First-principles data

Q: What does r2SCAN+rVV10 give for LiTlOsCl6 (P-31c)?
A: The calculated least direct gap is 0.50 eV and the calculated band gap with spin-orbit coupling is 0.15 eV.

Q: What does HSE give for TlUTe<sub>2</sub>Br (P2<sub>1</sub>/m)?
A: The calculated least direct gap is 1.44 eV.

Q: What does HSE give for CaSe<sub>2</sub> (I4/mcm)?
A: The calculated least direct gap is 2.54 eV and the calculated band gap with spin-orbit coupling is 1.25 eV.

Q: What does HSE give for LaMnInTe<sub>3</sub> (Pnma)?
A: The calculated least direct gap is 1.70 eV and the calculated band gap with spin-orbit coupling is 1.62 eV.

Task: estimate the HSE result for NH<sub>4</sub>Sb<sub>4</sub>F<sub>13</sub> (I-4).
Answer: calculated least direct gap 6.30 eV, calculated band gap with spin-orbit coupling 6.02 eV and calculated least direct gap with spin-orbit coupling 6.25 eV

Q: What does HSE give for Tl<sub>2</sub>NpBr<sub>2</sub>Cl<sub>4</sub> (C2/m)?
A: The calculated least direct gap is 3.29 eV.

Task: estimate the HSE result for C<sub>8</sub>H<sub>6</sub>FKO<sub>3</sub> (P2<sub>1</sub>/c).
Answer: calculated least direct gap 4.62 eV and calculated band gap with spin-orbit coupling 4.62 eV

Task: estimate the HSE result for Zn<sub>2</sub>FeSbO<sub>6</sub> (R3).
Answer: calculated least direct gap 3.77 eV and calculated band gap with spin-orbit coupling 3.62 eV

Task: estimate the HSE result for RaNi<sub>2</sub>(AsO<sub>4</sub>)<sub>2</sub> (R-3).
Answer: calculated least direct gap 4.78 eV and calculated band gap with spin-orbit coupling 4.77 eV

Q: What does HSE give for Pb2Ti3O8 (C2/m)?
A: The calculated least direct gap is 3.00 eV, the calculated band gap with spin-orbit coupling is 2.72 eV and the calculated least direct gap with spin-orbit coupling is 2.96 eV.

Task: estimate the HSE result for SrThN<sub>2</sub> (P6<sub>3</sub>/mmc).
Answer: calculated least direct gap 1.99 eV, calculated band gap with spin-orbit coupling 1.72 eV and calculated least direct gap with spin-orbit coupling 1.74 eV

Q: What does r2SCAN+U give for Ti<sub>2</sub>WO<sub>6</sub> (C2/m)?
A: The calculated least direct gap is 0.43 eV and the calculated band gap with spin-orbit coupling is 0.55 eV.

Task: estimate the HSE result for Mn(IO<sub>3</sub>)<sub>2</sub> (P2<sub>1</sub>).
Answer: calculated least direct gap 3.45 eV and calculated band gap with spin-orbit coupling 3.36 eV

Task: estimate the HSE result for Sr<sub>2</sub>MnTaO<sub>6</sub> (C2/m).
Answer: calculated least direct gap 2.84 eV and calculated band gap with spin-orbit coupling 2.49 eV

Q: What does HSE give for CaFeSiO<sub>5</sub> (C2/c)?
A: The calculated least direct gap is 1.02 eV.

Q: What does HSE give for CaAg<sub>3</sub>F<sub>6</sub> (Cmmm)?
A: The calculated least direct gap is 1.53 eV.

Q: What does HSE give for Ba<sub>6</sub>Nd<sub>2</sub>Ti<sub>4</sub>O<sub>17</sub> (P6<sub>3</sub>/mmc) (remark: 4f levels left out)?
A: The calculated least direct gap is 4.38 eV.

Q: What does HSE give for Tl3Y2CrS6 (C2/m)?
A: The calculated least direct gap is 1.52 eV and the calculated band gap with spin-orbit coupling is 1.25 eV.

Q: What does HSE give for Er<sub>3</sub>O<sub>2</sub>F<sub>5</sub> (Pnma) (remark: 4f levels left out)?
A: The calculated least direct gap is 7.49 eV.

Q: What does HSE give for Cd<sub>6</sub>RhO<sub>8</sub> (Fm-3m)?
A: The calculated least direct gap is 1.18 eV.

Q: What does r2SCAN+U+rVV10 give for TlMnSbCl<sub>6</sub> (P312)?
A: The calculated least direct gap is 3.42 eV and the calculated band gap with spin-orbit coupling is 3.04 eV.

Task: estimate the GW (G0W0@r2SCAN) result for BaSrFe4O8 (P-31m).
Answer: calculated least direct gap 4.23 eV, calculated band gap with spin-orbit coupling 4.21 eV, quasiparticle weight at valence top 0.69 and quasiparticle weight at conduction bottom 0.65

Task: estimate the HSE result for K<sub>9</sub>BiP<sub>4</sub>S<sub>16</sub> (P2<sub>1</sub>2<sub>1</sub>2).
Answer: calculated least direct gap 2.89 eV, calculated band gap with spin-orbit coupling 2.30 eV and calculated least direct gap with spin-orbit coupling 2.30 eV

Task: estimate the HSE result for CsNiPdF<sub>6</sub> (C2).
Answer: calculated least direct gap 2.86 eV

Task: estimate the HSE result for BaCaZnF<sub>6</sub> (Imma).
Answer: calculated least direct gap 7.16 eV and calculated band gap with spin-orbit coupling 7.14 eV

Task: estimate the HSE result for SrZnBe<sub>2</sub>F<sub>8</sub> (C2/m).
Answer: calculated least direct gap 8.71 eV and calculated band gap with spin-orbit coupling 8.50 eV

Q: What does HSE give for Sr4AlMoO8 (Cmmm)?
A: The calculated least direct gap is 1.44 eV.

Task: estimate the r²SCAN result for Rb<sub>2</sub>PdPoO<sub>6</sub> (P-3m1).
Answer: calculated least direct gap 2.07 eV and calculated band gap with spin-orbit coupling 2.09 eV

Q: What does GW (G0W0@r2SCAN) give for BiSbTe<sub>3</sub> (P2/m)?
A: The calculated least direct gap is 0.66 eV, the quasiparticle weight at valence top is 0.76 and the quasiparticle weight at conduction bottom is 0.77.

Q: What does HSE give for YCuSc<sub>4</sub>S<sub>8</sub> (R3m)?
A: The calculated least direct gap is 2.12 eV and the calculated band gap with spin-orbit coupling is 2.09 eV.

Q: What does HSE give for Co<sub>3</sub>OF<sub>5</sub> (P-1)?
A: The calculated least direct gap is 2.71 eV.

Task: estimate the HSE result for Cd<sub>3</sub>(AsO<sub>4</sub>)<sub>2</sub> (P2<sub>1</sub>/c).
Answer: calculated least direct gap 3.69 eV and calculated band gap with spin-orbit coupling 3.49 eV